formula; theory; carbon-hydrogen distance in the activated complex (bond being broken) [Å]; H-O separation at the saddle point for the nascent bond [Å]; abs(ν_imag) at the TS, rigid slab [cm-1]; net charge on the adsorbate at the saddle point (Bader partitioning) [e]; ΔE_ZPE‡ for the forward reaction [eV]
surface step CH3C(C)C(CH2)(CH3)O* + O* → CH3C(C)C(CH)(CH3)O* + OH* on the (0001) face of ruthenium; rev-vdW-DF2; 1.59; 1.25; 1567; -1.90; -0.15